We ran DFT-HSE06 on Ba2RhNi [R3m] and found that its electronic density of states near the Fermi level (within about 0.2 eV) is 0.388 states/eV per atom, its near-EF spin polarization is 16.18 % and its largest on-site spin moment is 0.080 μB.
When a (001) film of ThC (about 8 Å thick, with Nb for the outermost Th) is calculated with DFT-HSE06, the work function is 4.4 eV.
We ran PBEsol+DMFT on a (110) surface slab of Zn4Cr (about 13 Å thick ({210} on the underlying cubic axes), with Cu for the outermost Zn) and found that its largest screened d-shell local moment in the paramagnetic phase is 3.839 μB and its max. d-shell μ_inst is 3.980 μB.
When Ag3Te [I4/mmm] is calculated with DFT-PBEsol, the theoretical E_gap is 0.0 eV.
When substitutional Rh on the Ge site (Rh_Ge) in L12 Ni3Ge [#221] (1 in 8) is calculated with optPBE-vdW (remark: doubtful: it includes the strain energy of another functional's geometry), the substitutional energy is 1.8 eV.
When Zn3MgS2Te2 [#6] is calculated with DFT-r2SCAN, the heat of formation is -0.8 eV per atom.
We ran PET-OMAD-S (machine-learned potential) on a ZnRuBaP(1 0 0) slab [#129] (7.9 Å film) and found that its surface energy is 0.7 J/m^2.
We ran TPSS on Ti4P5 [#87] and found that its heat of formation is -0.9 eV per atom.
We ran DFT-PBEsol on a neutral Sn-on-Si antisite defect (Sn_Si) (site 1 of 3) in Sn4Si3Ge5 [#156] (36-atom cell, from the pure elements) and found that its formation enthalpy is 0.2 eV.
We ran HISS on a Cu2NiMg4(0001) slab [#166] (14.0 Å film) and found that its work function is 3.4 eV.
When a PdYMg2(0 0 1) slab [#63] (12.4 Å film) is calculated with DFT-HSE06, the electronic density of states near the Fermi level (within about 0.2 eV) is 0.393 states/eV per atom.
We ran r2SCAN+rVV10 on a RuNb2Ta2(1 1 0) slab [#139] (4.5 Å film) and found that its surface energy is 2.9 J/m^2.
We ran MS2 on substitutional Sn on the Al site (Sn_Al) in zinc-blende aluminum arsenide [#216] (12.5% Sn) (remark: doubtful) and found that its net spin magnetization integrated over the cell is 0.000 μB and its largest on-site spin moment is 0.000 μB.
When F substituting for O (next to 2 Bi and 1 In) in InBiO4 [P2/c] (1 in 16) is calculated with DFT-r2SCAN, the unit-cell parameter a is 4.974 Å, the unit cell dimension b is 5.912 Å, the unit-cell edge length c is 5.446 Å, the average nearest-neighbor distance at the 3-coordinate dopant site is 2.302 Å and the relative change in volume per atom is 2.195 %.
We ran DFT-HSE06 on substitutional In on the Zn site (In_Zn) (site 3 of 3) in Zn5Pd4Sr2 [#69] (1 in 15) and found that its substitutional energy is 0.1 eV.
When In2AgZr [#123] is calculated with PET-OMat-S (machine-learned potential), the volume is 21 Å³/atom.